DFT results

La₄RhIn [C2/c, No. 15], Al at the In position, 1 out of 4 | SevenNet-l3i5 (machine-learned potential) | energy of substitution: 0.27 eV
VCo₃ (0001) surface [P6₃/mmc, No. 194], 6.0 Å thin film | PBEsol (remark: doubtful) | E_surf: 2.97 J/m2
Ca₂YAu₃ [Cmmm, No. 65], neutral Au on the Y site, 24 atoms/cell | r2SCAN | average outward displacement of the defect's nearest neighbors: 0.553 Å | maximum host-atom displacement: 0.620 Å
Mg₂Cd₄HgSe₇ [R3m, No. 160], neutral missing Mg atom (site 2 of 2), 42 atoms/cell | r2SCAN | average outward displacement of the defect's nearest neighbors: 0.027 Å | maximum host-atom displacement: 0.085 Å
hexagonal pentaniobium trisilicide, As at the Si position, 1 out of 12 | r2SCAN | DOS near E_F (about ±0.4 eV): 0.579 states/eV per atom
HfNiGe [F4̄3m, No. 216], neutral interstitial Ni, 24 atoms/cell | SCAN+rVV10 | calculated electronic gap between occupied and empty levels: 0.000 eV
Li₆Sn₂SiF₁₈ [P3, No. 143] | HSE06 | calculated bandgap energy: 8.21 eV
BaHgSe₂ [Pmc2₁, No. 26], Cl at the Se position (site 4 of 4), 1 out of 16 | GAM (remark: doubtful) | net magnetic moment of the simulation cell (spin only): 0.333 Bohr magnetons | maximum local spin moment: 0.054 Bohr magnetons
BaAu2Sn2 [P4/nmm], (100) surface, 4.8 Å film | vdW-DF3-opt2 (remark: doubtful: it includes the strain energy of another functional's geometry) | E_surf: 0.70 J/m2
Ru₂As₃P [Pm, No. 6], Bi at the P position, 1 out of 4 | TM | calculated largest spacing between adjacent energy levels near the Fermi level: 0.361 eV | calculated electronic gap between occupied and empty levels: 0.361 eV
CuBi3O6 [P2/m], (110) surface, 12.6 Å film | HSEsol (remark: doubtful: it includes the strain energy of another functional's geometry) | E_surf: 0.37 J/m2
In₅Sn₂ [C2/m, No. 12] | r²SCAN+SOC | DOS near E_F (about ±0.4 eV): 0.474 states/eV per atom
MnPSe4 [C2/m] | PBEsol+DMFT | largest paramagnetic-state d-shell local moment at long times: 2.680 Bohr magnetons | maximum instantaneous local moment of a d shell: 3.025 Bohr magnetons
HfCo2B2 [I4/mmm], (100) surface, 6.8 Å film | r2SCAN | WF: 4.63 eV
Sr₂Au₄ZnAl₃ [P4̄m2, No. 115] | HSE06 | DOS near E_F (about ±0.4 eV): 0.396 states/eV per atom
MgPb3S3Se [Cm], (010) surface, 8.2 Å film | LDA | valence band maximum below the vacuum level: 5.02 eV
ZrNb₂Si₂C₅ [P3m1, No. 156], B at the Si position (site 2 of 2), 1 out of 8 | PBEsol | energy of substitution: 2.54 eV
CaCu₂Si (112̄0) surface [R3̄m, No. 166], 8.1 Å thin film | MS0 | WF: 3.81 eV
cinnabar-type mercuric selenide, Pb at the Hg position, 1 out of 12 | HSE06 | calculated largest spacing between adjacent energy levels near the Fermi level: 1.185 eV | calculated electronic gap between occupied and empty levels: 1.185 eV [lab value: undoped HgSe (F-43m): band gap 0.0 eV (zero-gap material)]
La₃In₂Ga₂ (010) surface [C2/m, No. 12], 6.2 Å thin film | PET-OMat-S (machine-learned potential) | E_surf: 0.80 J/m2
CdHgS₂ [P3m1, No. 156] | HSE06 (remark: doubtful: it includes the strain energy of another functional's geometry) | ΔH_f: -0.51 eV/atom
Cd₄Mg₃ZnO₈ [P1, No. 1] | r2SCAN | electron effective mass: 0.23 m_0
Ti₅Ru₇ [P3̄m1, No. 164] | PET-OMat-S (machine-learned potential) | ΔH_f: -0.27 eV/atom
Ti2IrSi2 [P4/mbm], (100) surface, 12.2 Å film | r²SCAN+rVV10 | DOS near E_F (about ±0.2 eV): 0.493 states/eV per atom